{"compound": "Ca₃SeC₃", "space_group": "P-6m2, hexagonal", "method": "PET-MAD-S 1.6+D3(BJ) (machine-learned potential)", "V/N [Å3/atom]": 18.7}
{"compound": "IrCdRbI₄Cl₂", "space_group": "C2, monoclinic", "method": "BEEF-vdW", "V/N [Å3/atom]": 39.5}
{"compound": "PbPd₂Ca", "space_group": "Immm, orthorhombic", "method": "PBEsol", "V/N [Å3/atom]": 19.4}
{"compound": "Pd₂Nb₃", "space_group": "I4/mmm, tetragonal", "method": "r2SCAN", "V/N [Å3/atom]": 16.5}
{"compound": "CoNb", "space_group": "P4/mmm, tetragonal", "method": "rVV10", "V/N [Å3/atom]": 14.5}
{"compound": "ZnHgSeS", "space_group": "Cc, monoclinic", "method": "r2SCAN+D3(BJ)-ATM", "V/N [Å3/atom]": 23.8}
{"compound": "Cd₂SeS", "space_group": "Cmmm, orthorhombic", "method": "r2SCAN", "V/N [Å3/atom]": 28.4}
{"compound": "Bi₃SnGaZn", "space_group": "C2, monoclinic", "method": "r2SCAN", "V/N [Å3/atom]": 33.9}